{"compound": "LaCd3", "space_group": "Fm-3m", "method": "HSE", "computed electronic band gap [eV]": 0.00}
{"compound": "triclinic Li2AgAuP4", "space_group": "P1, No. 1", "system": "(2+2) SL", "method": "GGA-PBEsol", "formation energy from the elements [eV atom⁻¹]": -0.31}
{"compound": "cubic Ti3Pd", "space_group": "Pm-3n, No. 223", "method": "GGA-PBEsol", "density of electronic states g(E) within roughly 0.4 eV on either side of the Fermi level [states/eV per atom]": 1.316}
{"compound": "hexagonal NbMoRu2Co2", "space_group": "P-6m2, No. 187", "system": "(1+1) SL", "method": "LAK", "remark": "doubtful: the average over energy may be far from the value at the Fermi level itself, and can even change the other way", "density of electronic states g(E) within roughly 0.4 eV on either side of the Fermi level [states/eV per atom]": 0.626}